Calculated properties

Crystal, Space group, Theory, FeSi–FeGe mixing energy (Pm-3m endmembers as reference) [meV atom⁻¹]
cubic ordered FeSi0.75Ge0.25, Im-3m, RPA@r2SCAN, 26.05